First-principles data

At the r²SCAN+rVV10 level, diiridium phosphide (110) grown on titanium(III) oxide (01-12) shows a work of separation of 2.13 J/m2, a minimum atom–atom distance between film and substrate of 2.15 Å and a contact potential difference of 2.23 eV. At the r²SCAN with HSE06 band edges level, YRh5 on α-Ga2O3 (0001) (remark: this method failed its lab check) shows an n-type SBH of 0.57 eV and a p-type SBH of 4.05 eV. According to DFT (r2SCAN), Be0.7Sr0.3O on a gallium nitride substrate (remark: a learned potential made the glass) has a mass density of the insulator of 3.394 g cm⁻³ and an optical permittivity of the dielectric of 2.820. According to r²SCAN+rVV10, a film of CuZn (110) on V-terminated vanadium diboride (0001) has a work of separation of 4.11 J/m2, a metal–substrate work of adhesion W_a (not exceeding 2σ_metal) of 3.23 J/m2, a contact angle (CA) of 0 deg and an interfacial distance of 2.08 Å. At the r²SCAN with HSE06 band edges level, zirconium monohydride on beryllium telluride (001) (remark: this method failed its lab check) shows an n-type SBH of 1.27 eV and a p-type SBH of 1.14 eV. At the r²SCAN with HSE06 band edges level, MoSi2 on Si(110), with segregated Sc (remark: this method failed its lab check) shows an n-type SBH of 0.45 eV and a p-type SBH of 0.67 eV. At the HSE06 + spin-orbit coupling level, GaAs/ZnS0.1875Se0.8125 on GaAs(110) (remark: this method failed a lab check: barrier for electrons) shows a CBO (ZnS0.1875Se0.8125 − GaAs) of 0.038 eV. At the r²SCAN+rVV10 with HSE06 band edges level, the GST124 (0001)/cadmium cyanamide (01-12) interface shows a VBO (GeSb2Te4 − CdCN2) of 0.96 eV. At the r²SCAN+rVV10 level, CuZn(110) on Ga2O3(01−12) (corundum structure) (remark: this method failed a lab check: a work of adhesion's change between two substrates) shows a work of separation of 1.36 J/m2, a metal–substrate work of adhesion W_a (not exceeding 2σ_metal) of 1.36 J/m2 and a contact angle (CA) of 99 deg. According to r²SCAN+rVV10 with HSE06 band edges, Pb(111) on YVO4(100) (zircon structure) has an n-type SBH of 0.27 eV. According to DFT (r2SCAN), Ni3Sb on silicon (111) has an interfacial energy of -0.72 J/m2. At the HSE06 + spin-orbit coupling level, In0.75Ga0.25As0.5625P0.4375/InAlP (In content 75%), coherently strained to (110)-oriented GaAs0.5625Sb0.4375 shows a CBO (In0.75Al0.25P − In0.75Ga0.25As0.5625P0.4375) of 0.444 eV, a VBO (In0.75Ga0.25As0.5625P0.4375 − In0.75Al0.25P) of 0.411 eV, a theoretical band gap E_g of In0.75Ga0.25As0.5625P0.4375 of 0.917 eV and a theoretical band gap E_g of In0.75Al0.25P of 1.772 eV.